Calculated properties

Q: What does PET-OMat-S (machine-learned potential) give for Ta4Co3Ni (space group Amm2)?
A: The atomic volume is 14 Å^3/atom.

Q: What does DFT-PBEsol give for Hf5Fe4Ge (space group P4/mmm, #123)?
A: The atomic volume is 16 Å^3/atom.

Q: What does SCAN+rVV10 give for BeHgZn3Te5 (space group Imm2)?
A: The atomic volume is 28 Å^3/atom.

Task: estimate the r2SCAN+D3(BJ) result for MgV2O2F8 (space group C2/m, #12) (-1% biaxial strain in the (001) plane).
Answer: atomic volume 14 Å^3/atom

Q: What does CHGNet 0.3.0 (machine-learned potential) give for Mn5B2 (space group C2/c, #15)?
A: The atomic volume is 9 Å^3/atom.

Task: estimate the DFT (r2SCAN) result for LiCaLuF6 (space group P3).
Answer: atomic volume 11 Å^3/atom

Q: What does MACE-MPA-0 (machine-learned potential) give for SrCuO2 (space group Cmcm) (+2% uniaxial strain along [010])?
A: The atomic volume is 14 Å^3/atom.

Q: What does r2SCAN+rVV10 give for Bi2GaSbTe6 (space group Pm, #6) (Pm order with 30% unlike pairs)?
A: The atomic volume is 33 Å^3/atom.

Q: What does DFT-PBEsol give for NiAl2 (space group C2/m, #12) (-0.75% biaxial strain in the (100) plane)?
A: The atomic volume is 13 Å^3/atom.

Q: What does DFT (r2SCAN) give for Pd8SbP2 (space group C2/m, #12) (-0.75% biaxial strain in the (100) plane)?
A: The atomic volume is 15 Å^3/atom.

Q: What does BEEF-vdW give for CoAgAl6 (space group R-3, #148)?
A: The atomic volume is 19 Å^3/atom.

Task: estimate the DFT-PBEsol result for MgSiN2 (space group Cm, #8).
Answer: atomic volume 11 Å^3/atom